Task: estimate the r²SCAN result for N on the O site in Zr₃NbO in R-3m (1 in every 7 substituted).
Answer: substitution energy 1.64 eV

Task: estimate the vdW-DF2 result for BaCuBiAs (100) in P4/nmm (slab thickness = 4.4 Å) (remark: doubtful).
Answer: work function 4.31 eV